Computed values

Formula; Space group; Case; Functional; Calculated band gap [eV]; observed
AlB2-type YSi₂; -; -1% uniaxial strain along [0001]; LDA+SOC; 0.0; unstrained YSi2 (phase not stated): band gap 0 eV (metallic, no gap)
molybdenum titanium nickel silicide (MoTi₃NiSi₇); Pmm2, no. 25; -; vdW-DF2; 0.0; -
magnesium indium boride (MgInB₄); P6/mmm, no. 191; -; PBEsol; 0.0; -
Ga₄Al₄Se₇S; P3m1, no. 156; +4.5% biaxial strain in the (0001) plane, other dimensions held; mBEEF; 0.7; -
Li₂SnGeS₄; Cm, no. 8; -1% biaxial strain in the (100) plane; HSE06; 2.7; -
InGaAlTe3; Cm; -; HSE06+D3; 1.8; -
FeCu₃C₆N₆; P-31m, no. 162; -; r²SCAN; 0.0; -
C₂₀H₈S₂; P2₁/c, no. 14; at 3 GPa; DD-r2SCANH; 3.0; -
C₁₂H₈Br₂AuN₄; P-1, no. 2; -; HSE06; 0.0; -
La2CuIrAs2O2; P-4m2; -1.5% biaxial strain in the (001) plane; PBEsol; 0.0; -
CBr₂Se₄; Pna2₁, no. 33; -; r2SCAN0; 2.9; -
VNO₂F₆; Cmmm, no. 65; at 2 GPa; HSE06+D3; 5.1; -
cubic PbZrO₃; Pm-3m, no. 221; -; HSE06; 3.4; -
Co₃Ni intermetallic; Pmmn, no. 59; -; HSE06; 0.0; -
lanthanum palladium oxide (La₄PdO₈); Cmmm, no. 65; -; PBE0; 3.5; -
FePdNi₆ intermetallic; P4/mmm, no. 123; -; PBEsol; 0.0; -